Simulation summary

Q: What does DFT-r2SCAN give for CaY2In [P4/mmm, #123]?
A: The occupation n_4d per Y atom is 2.1, the DOS-weighted average of E − EF over occupied Y 4d states is -1.18 eV, the occupation n_5s per In atom is 1.3, the DOS-weighted average of E − EF over occupied In 5s states is -5.53 eV, the occupation n_5p per In atom is 2.9 and the DOS-weighted average of E − EF over occupied In 5p states is -1.52 eV.

Task: estimate the r2SCAN+U result for RbNpVO6 [C2, #5].
Answer: occupation n_4p per Rb atom 6.0, centroid of the occupied Rb 4p PDOS (E_VBM = 0) -8.46 eV, occupation n_6d per Np atom 1.6, centroid of the occupied Np 6d PDOS (E_VBM = 0) -3.38 eV, occupation n_5f per Np atom 3.7 and centroid of the occupied Np 5f PDOS (E_VBM = 0) -1.46 eV